When ordered ZrSe1.5Te0.5 in P-6m2, hexagonal is calculated with r2SCAN+rVV10, the lowest zone-center optical phonon frequency (negative if imaginary) is 11.11 1/cm.
We ran DFT (PBEsol) on LiRh in P-6m2 and found that its lowest zone-center optical phonon frequency (negative if imaginary) is 182.0 1/cm, its ρ_ab (phonon-limited, 300 K) is 5.700 μΩ cm, its phonon resistivity ρ_ph parallel to c at T = 300 K is 716.9 μΩ cm, its dimensionless electron–phonon coupling λ_el-ph is 0.309 and its electron mean free path λ (300 K) is 11.27 nm.
When VSi2 in Fddd, orthorhombic (in the TiSi2 lattice) is calculated with DFT (r2SCAN), the lowest zone-center optical phonon frequency (negative if imaginary) is 168.1 1/cm.
When Ba2BN2I in R-3m, rhombohedral is calculated with DFT (PBEsol), the lowest zone-center optical phonon frequency (negative if imaginary) is 36.75 1/cm, the average high-frequency dielectric constant is 4.162, the direction-averaged lattice contribution to the thermal conductivity at 300 K is 2.532 W m-1 K-1, the lattice thermal conductivity perpendicular to the c axis at 300 K is 3.117 W m-1 K-1, the c-axis lattice thermal conductivity at 300 K is 1.363 W m-1 K-1 and the Tr(κ_L)/3 at 300 K with zero isotopic mass variance is 2.537 W m-1 K-1.
When Zr2VFe3 in R-3m, rhombohedral (pressurized to 16 GPa) is calculated with DFT (r2SCAN) (remark: doubtful), the lowest zone-center optical phonon frequency (negative if imaginary) is 172.8 1/cm.
When CuZn2GaTe4 in I-42m, tetragonal is calculated with hybrid DFT (HSE06), the lowest zone-center optical phonon frequency (negative if imaginary) is 57.56 1/cm.
When NbAs2 in C2/m, monoclinic is calculated with optPBE-vdW, the lowest zone-center optical phonon frequency (negative if imaginary) is 125.5 1/cm.
When BeCu2GeTe4 in I-42m, tetragonal is calculated with DFT (r2SCAN), the lowest zone-center optical phonon frequency (negative if imaginary) is 63.28 1/cm.
When NaBiHf2O6 in Imm2, orthorhombic (under uniaxial strain of +2% in the [001] direction, other dimensions fixed) is calculated with MACE-MPA-0 (machine-learned potential), the lowest zone-center optical phonon frequency (negative if imaginary) is -26.72 1/cm.
When CsBa2O6At in R-3 (on the lattice of RbBa2O6At) is calculated with HISS, the lowest zone-center optical phonon frequency (negative if imaginary) is 74.93 1/cm.
We ran DFT (PBEsol) on Al4N3P in P-43m and found that its lowest zone-center optical phonon frequency (negative if imaginary) is 236.3 1/cm, its direction-averaged lattice contribution to the thermal conductivity at 300 K is 64.85 W m-1 K-1 and its Tr(κ_L)/3 at 300 K with zero isotopic mass variance is 64.86 W m-1 K-1.
When Ti3NbNi2 in P4/mmm, tetragonal is calculated with DFT (PBEsol), the lowest zone-center optical phonon frequency (negative if imaginary) is 96.27 1/cm.